crystal, symmetry, theory, result
BaCa₂MgSi₂O₈, #147, r2SCAN, Fröhlich polaron binding energy Ep (hole) 536 meV; electron polaron binding energy (Fröhlich model) 144 meV
Mg₃VO₄, #65, r²SCAN+U, "single-axis rms displacement u_rms (Mg, 298 K) 0.063 angstrom; single-axis rms displacement u_rms (V, 298 K) 0.055 angstrom; single-axis rms displacement u_rms (O, 298 K) 0.064 angstrom"